DFT results

a-Si₃N₄ surface bearing 4.3 NH₂ groups and 4.3 NH groups per nm², reaction [CH3O3S]* + HfCp(NMe2)3 → NMe2* + [CH3O3S]Hf(C5H5)(NMe2)2 (HfCp(NMe2)3 = (cyclopentadienyl)tris(dimethylamido)hafnium) at a full inhibitor layer of methanesulfonic acid (bound by MeSO3H + NH2* → CH3SO3* + NH3; 3.4 per nm²), 10 Pa gas pressure, 1.16 nm² cell by transition-state theory on optB88-vdW//r2SCAN+rVV10 (remark: not checked against measurements; from a constrained structure, not a true saddle; its edge-sharing tetrahedra may be unusually reactive; one patch of a glass that a learned potential made; the final products' energy is unknown; the slab has a lower form; with estimated vibrations) -> log10 of the net rate per site in s⁻¹, ignoring competing reactions (150 °C) -43.2, log10 of the net rate per site in s⁻¹, ignoring competing reactions (250 °C) -35.8, log10 of the net rate per site in s⁻¹, ignoring competing reactions (350 °C) -30.7
gaseous BCl(NEt2)⁻, singlet, anion of: chloro(diethylamido)boron by ωB97X-D3(BJ) -> zero-point energy 3.888 eV
cubic Laves phase Be₂Nb, r2SCAN lattice parameters and atomic positions by PBEsol -> ballistic conductance per area (across the (001) plane) 0.402 ×10¹⁵ S/m², ballistic conductance per area (across the (110) plane) 0.408 ×10¹⁵ S/m², ballistic conductance per area (across the (111) plane) 0.412 ×10¹⁵ S/m²
wurtzite-type AlN with zinc substituted on 12.5% and titanium on 12.5% of the cation sites, σ = 0, monodomain, single SQS configuration, Al₃₆Zn₆Ti₆N₄₈ by PBEsol (remark: the same calculation in r2SCAN+rVV10 missed its lab check) -> piezoelectric constant d33 9.9 pm/V, piezoelectric constant d31 -3.8 pm/V, piezoelectric constant d15 -2.9 pm/V, piezoelectric constant d33,f of a clamped film (along c) 6.61 pm/V
aqueous half-reaction [PtCl3(OH)3]²⁻ + 2 H⁺ + 2 e⁻ ⇌ [PtCl3(OH)]²⁻ + 2 H2O by LC-ωPBE-D3(BJ)/SMD//B3LYP-D4 with no outer waters (remark: the same calculation in ωB97M-V/SMD missed its lab check; the method's mean absolute error on like measurements is 0.44 V) -> standard reduction potential vs SHE 1.15 V
non-polar orthorhombic (Pbcn) HfO2 with Al on 6.25% of the cation sites and compensating vacancies on 1.56% of the O sites, clamped to the polar phase's (111) plane at +2% biaxial strain, in its own lowest orientation, one quasi-random Hf30Al2O63 cell by HSE06 on r2SCAN+rVV10 geometries (remark: not checked against measurements) -> highest filled level relative to the polar Pca21 film's (aligned at the anions) -0.23 eV, lowest empty level relative to the polar Pca21 film's (aligned at the anions) 0.08 eV
NO(ads) on Ir(211) by detailed balance with unit sticking on r2SCAN+rVV10//rev-vdW-DF2 (remark: the same calculation in rev-vdW-DF2 missed its lab check on binding energies) -> log10 of the desorption rate constant in s⁻¹ (200 °C) -15.3, log10 of the desorption rate constant in s⁻¹ (300 °C) -9.9, log10 of the desorption rate constant in s⁻¹ (400 °C) -6.1
freestanding (001)-oriented Hf₀.₅Zr₀.₅O₂ thin film 6 cation layers thick, cut from the ferroelectric orthorhombic Pca2_1 phase, polar axis c, Hf and Zr in alternate planes, 1×2 cell, with 2 × (OH⁻ added on the positive face and H⁺ added on the negative face), doped with 1 Ti for Hf per 53 Å² cell, dopants in the outermost cation layer at the polarization's negative face by one-shot HSE06 on r2SCAN+rVV10 orbitals and geometries (remark: not checked against measurements) -> solution energy (taking up rutile TiO2 and giving off monoclinic HfO2) -0.416 eV per Ti
SiMe3Cl adsorbed on bare α-Al2O3(0001), molecularly adsorbed at 0.73 per nm² by HSE06-D3//r2SCAN+rVV10 (remark: not checked against measurements; at best metastable, as a reacted form is lower in r2SCAN+rVV10) -> adsorption energy (negative if bound) -1.31 eV
a 2-atom Co cluster on Si(100)-(2×1), with one F on each dimer atom, lowest form found, including any reaction with the surface by r2SCAN+rVV10 (remark: this method missed its lab check; an atom lies within the surface; it reacts with the surface, and a lower structure may well be missing; the reference is hcp Co, though this method puts fcc lower) -> energy per atom relative to the bulk metal 1.03 eV
AlSb [No. 216], oxygen incorporated on the antimony sublattice by HSE06 -> distance from the O atom to its nearest neighbour, Al (charge +1) 1.75 Å, displacement of the O atom from the lattice site (charge +1) 0.94 Å, distance from the O atom to its nearest neighbour, Al (charge -1) 1.88 Å, displacement of the O atom from the lattice site (charge -1) 0.87 Å
Zr at the Σ11 (332)[1-10] symmetric tilt grain boundary in bcc Mo, one solute atom per 0.93 nm² by r2SCAN (remark: only its sign was checked against measurements) -> Rice-Wang change in the work of separation per solute atom (negative if embrittling) (solute left where the cleavage finds it) -0.03 eV, change in the work of separation per area (solute left where the cleavage finds it) -0.01 J/m²
loss of neutral Ti from gas-phase Ti(SH)⁺ to give SH⁺ by ωB97M-V//ωB97X-D3(BJ) (remark: not checked against measurements; a ground state's spin is unsure) -> dissociation energy at 0 K 6.87 eV
gaseous Fe(PF3)⁻, quartet, anion of: (trifluorophosphine)iron by r2SCAN-D4//ωB97X-D3(BJ) (remark: the doublet is spin-contaminated, so the true gap may differ much) -> electronic energy of the doublet relative to the quartet 0.34 eV
ferroelectric orthorhombic ZrO₂, molybdenum incorporated on the zirconium sublattice, dopant-favourable growth limit, (Δμ_Mo, Δμ_Zr) = (0, -4.85) eV with respect to the elements by r2SCAN with HSE06 band edges (remark: not checked against measurements) -> formation energy with Fermi level at valence band top (charge +2) -4.40 eV, formation energy with Fermi level at valence band top (charge +1) -1.92 eV, formation energy with Fermi level at valence band top (charge 0) 0.82 eV, formation energy with Fermi level at valence band top (charge -1) 4.76 eV, formation energy with Fermi level at valence band top (charge -2) 9.71 eV, formation energy with Fermi level at valence band top (charge -3) 14.73 eV
Rh/Ti/Rh via interface, fcc Rh(111) on both sides, with 4 atomic planes of hcp Ti(0001), bottom layer first, near-coincidence cell with 16, 13 and 16 surface unit cells, strain no more than 1%, twist angles between neighbouring crystals' close-packed directions θ1 = 14°, θ2 = 14°, parallel lead orientations (no twin) by RPBE (remark: the same calculation in r2SCAN missed its lab check; an idealized interface) -> work of adhesion (between the Ti and the upper Rh) 4.68 J/m²
Cu₄KAs₂ [No. 166], r2SCAN lattice parameters and atomic positions by HSE06 -> ballistic conductance per area (across the (0001) plane) 0.0200 ×10¹⁵ S/m², ballistic conductance per area (across the (10-10) plane) 0.444 ×10¹⁵ S/m², ballistic conductance per area (across the (11-20) plane) 0.416 ×10¹⁵ S/m², ballistic conductance per area (across the (10-11) plane) 0.440 ×10¹⁵ S/m²
cubic BAs [No. 216], nickel interstitial, neutral charge state by r2SCAN (remark: rough, as an atom is too loosely held to be harmonic) -> on-site force constant of Ni (in any direction) 3.0 eV/Å²
Pca2_1 Hf₀.₅Zr₀.₅O₂:Sn with 6.25% Sn on the cation sublattice and 3.12% uncompensated O vacancies on the O sublattice, fully relaxed, single Hf₁₅Zr₁₅Sn₂O₆₂ SQS by LDA (remark: not checked against measurements) -> Hill bulk modulus 200 GPa, Hill shear modulus 102 GPa
hydroxylated (001)-oriented monoclinic HfO₂ surface with 7.6 × 10¹⁴ bridging OH/cm², band of the bend of OH bonded to two Hf (the 3rd highest in wavenumber of 3 such; 3 modes per cell) at the reacting site before the step O-H* + HfCl4 → O-HfCl3* + HCl, cell area 1.1 nm² by rev-vdW-DF2 (remark: such values missed their lab check in r2SCAN+rVV10; less sure, as it couples to atoms that were held) -> harmonic wavenumber (intensity-weighted mean) 628 cm-1
the gas-phase dissociative ionization e⁻ + IrCp(NCMe) → IrCp⁺ + MeCN + 2 e⁻, NCMe: acetonitrile by ωB97M-V//ωB97X-D3(BJ) (remark: not checked against measurements) -> thermochemical threshold energy at 0 K 8.08 eV
TaN(110)/FE-Hf₀.₅Zr₀.₅O₂(001) (Pca2_1)/TaN(110) junction at zero bias (short circuit), 8 cation planes thick, ordered alloy, rock-salt TaN strained to fit the film, abrupt single-domain model, polarization counted from cubic fluorite, at the interface that the polarization points toward by r2SCAN+rVV10 (remark: not checked against measurements; the film reconstructed here) -> areal density of contacts from the film's O to the electrode's Ta 12.6 per nm², shortest length of contacts from the film's O to the electrode's Ta 2.05 Å, mean length of contacts from the film's O to the electrode's Ta 2.15 Å, areal density of contacts from the film's Zr to the electrode's N 5.0 per nm², shortest length of contacts from the film's Zr to the electrode's N 2.19 Å, mean length of contacts from the film's Zr to the electrode's N 2.36 Å
the gas-phase dissociation InFCl2⁺ → InCl2⁺ + F by ωB97M-V//ωB97X-D3(BJ) (remark: not checked against measurements) -> dissociation energy at 0 K 1.23 eV
clean AlN(101̄0), surface Al atom (bonded to 3 N, and to O of the adsorbate; level with the adsorbate-free surface's top heavy atom; Al-N 1.80 to 1.90 Å, Al-adsorbate O 1.86 Å) beside reacted acetic acid (split into C2H3O2 (on Al) and H (on N)), coverage = 1.08/nm2 by r2SCAN ΔSCF on r2SCAN+rVV10 geometries (remark: its lab check passed, but had no case like this; other products may be lower) -> core-level Al 2p3/2 binding-energy shift (relative to the substrate's own line) 0.42 eV, initial-state part of the Al 2p3/2 shift (relative to the substrate's own line) 0.15 eV, final-state (screening) part of the Al 2p3/2 shift (relative to the substrate's own line) 0.27 eV
InGaZnO₄ quenched into the amorphous state at 270 K ps⁻¹, O atom (bonded to 3 In; 2.75 Å from the defect) at an O vacancy holding two H (charge 0; as two H on metals; the missing O was bonded to 2 In and 2 Zn; nearest metals Zn at 1.8 Å, Zn at 2.0 Å, In at 2.2 Å, Ga at 3.4 Å and Ga at 3.5 Å) by LAK on r2SCAN geometries (remark: such values missed their lab check; a learned potential made the glass; includes a lasting rearrangement of the glass) -> quadrupole coupling C_Q of ¹⁷O 5.28 MHz
4H-SiC [P63mc], interstitial Li, with the pure elements as reservoirs by rev-vdW-DF2 with HSE06 band edges (remark: a lower state may be missing; not checked against measurements) -> formation energy with Fermi level in mid gap 1.31 eV, most stable charge with Fermi level in mid gap 1 e
TiN [No. 225], step edge parallel to [011] between (100) terraces, (9 1̄ 1) vicinal, 13.4 Å terraces, step height 1 layer, no reconstruction, 2nd-lowest-energy edge termination (PBEsol, midpoint μ), min. CN = 3 at Ti, N deficit 0.5 atoms/period vs bulk + terraces, reported site: Ti with CN = 3 (r_cut = 2.53 Å) by PBEsol -> outward displacement from the bulk site (normal to the vicinal surface) -0.15 Å, mean change in its bond lengths from the bulk -6.2 %, centre of its occupied d states (relative to the Fermi level) -2.79 eV
Hf₀.₅Zr₀.₅O₂ with the monoclinic P21/c structure and dual cation substitution by In (12.5%) and Nb (12.5%), fully relaxed, single Hf₁₂Zr₁₂In₄Nb₄O₆₄ SQS by r2SCAN -> mean static permittivity (at fixed strain) 20.3, lowest principal static permittivity (at fixed strain) 16.3, middle principal static permittivity (at fixed strain) 21.5, highest principal static permittivity (at fixed strain) 23.1
one Co atom on free-standing monolayer h-BN with a four-atom hole (one N and its three neighbours) whose 6 rim atoms each carry one H by rev-vdW-DF2 on r2SCAN+rVV10 geometries (remark: the same calculation in r2SCAN+rVV10 missed its lab check) -> binding energy (at its deepest site, against the free atom, positive if bound) 0.62 eV, energy relative to the free atom (at the transition state for passing through) 0.05 eV, energy relative to an adatom on the pristine sheet (at its deepest site) -0.07 eV, energy relative to an adatom on the pristine sheet (at the transition state for passing through) 0.61 eV
gas-phase dissociation Fe(CO)4(CNMe) → Fe(CO)4 + CNMe, CNMe: methyl isocyanide by B2GP-PLYP-D3(BJ)//ωB97X-D3(BJ) (remark: not checked against measurements; the double hybrid and the other functionals disagree; a ground state's spin is unsure; spin-contaminated) -> bond dissociation energy at 0 K 3.59 eV
WSi₂ film grown by thermal ALD from sequential WBr₅ and Si₃H₈ exposures, in that order, on Si-terminated tetragonal-phase WSi₂(112), doses: 10 Pa for 2 s then 100 Pa for 10 s, with 5 s purges by a mean-field microkinetic model on optB88-vdW//rev-vdW-DF2 (worse than guessing on published processes) (remark: this model missed its lab check; growth from the precursor alone may be false; some by-products' volatility is assumed; saturation is unsure, as dense layers rebuild the surface; self-limited growth; the amount may depend on the film's assumed reach) -> net Si growth per cycle (300 °C) 11 atoms/nm², net W growth per cycle (300 °C) 5.5 atoms/nm²
C40 TaSi2(0001) / 4 atomic planes of hcp Ru(0001) / C40 TaSi2(0001) junction, stack given from the bottom up, 1/3/1 in-plane cell matching, maximum strain 1.3%, parallel close-packed rows by r2SCAN (remark: an idealized interface; a lower structure may exist) -> interlayer spacing (between the Ru and the upper TaSi2) 2.11 Å, shortest Ru-Si distance (between the Ru and the upper TaSi2) 2.35 Å, shortest Ru-Ta distance (between the Ru and the upper TaSi2) 2.67 Å